Calculated properties

| compound | symmetry | method | formation energy [eV atom⁻¹] |
|---|---|---|---|
| tetragonal Mn3GeN | I4/mcm | r2SCAN meta-GGA | -0.39 |
| triclinic Dy7C2OI12 | P-1 | r2SCAN+rVV10 | -1.67 |
| hexagonal Ba5Al5Ge | P-6m2 | r2SCAN meta-GGA | -0.38 |
| orthorhombic K3CeP2 | Ibam | r2SCAN+rVV10 | -0.72 |
| KCu2VS4 | Ama2 | r2SCAN meta-GGA | -0.97 |
| trigonal PdSbTe | P3m1 | r2SCAN meta-GGA | -0.30 |
| monoclinic C10H12CuN8S2 | P2_1/c | r2SCAN+rVV10 | 0.01 |
| tetragonal Zn3I2Cl4 | P-4m2 | r2SCAN+rVV10 | -1.14 |
| rhombohedral TlZn4Sb3O12 | R3 | r2SCAN meta-GGA | -1.57 |
| hexagonal YbCuPb | P6_3/mmc | r2SCAN meta-GGA | -0.38 |
| monoclinic SrBiO3 | C2/c | r2SCAN meta-GGA | -1.98 |
| trigonal VMnRu | P3m1 | r2SCAN meta-GGA | -0.24 |
| monoclinic TlLuGeSe3 | P2_1/m | r2SCAN+rVV10 | -1.08 |
| hexagonal ScCo2Ga3 | P6/mmm | r2SCAN meta-GGA | -0.32 |
| rhombohedral Sc3SnS6 | R-3 | r2SCAN meta-GGA | -1.66 |
| KPtS2O9 | P-1 | r2SCAN meta-GGA | -1.27 |
| tetragonal BaMgZn2Al | I-4m2 | r2SCAN meta-GGA | -0.21 |
| monoclinic K2ZnPH | P2_1/m | r2SCAN meta-GGA | -0.45 |
| tetragonal SrMg2Ir2 | I4/mmm | r2SCAN meta-GGA | -0.29 |
| monoclinic Pd8GaBi2 | C2/m | r2SCAN meta-GGA | -0.31 |
| hexagonal Mg5Zn4 | P6_3/mcm | r2SCAN meta-GGA | -0.03 |
| tetragonal Nb2VMo5 | I4/mmm | r2SCAN meta-GGA | -0.09 |
| CsNa4Cu3Cl12 | Im-3 | r2SCAN+rVV10 | -1.43 |
| orthorhombic SrMgGa2 | Pnma | r2SCAN meta-GGA | -0.44 |
| monoclinic LiNpCl5 | C2/c | r2SCAN+rVV10 | -2.13 |
| monoclinic CuSn2Sb3 | Cc | r2SCAN+rVV10 | 0.03 |
| orthorhombic CaPt2AuO6 | Cmmm | r2SCAN meta-GGA | -1.09 |
| triclinic C14H17N3O4 | P-1 | r2SCAN+rVV10 | -0.28 |
| Mg5Au2Ge | Pbam | r2SCAN meta-GGA | -0.40 |
| rhombohedral RbCu2SbBr6 | R-3 | r2SCAN+rVV10 | -0.74 |
| cubic HfNiIrAl | F-43m | r2SCAN meta-GGA | -0.86 |
| cubic Dy6Zn23 | Fm-3m | r2SCAN meta-GGA | -0.36 |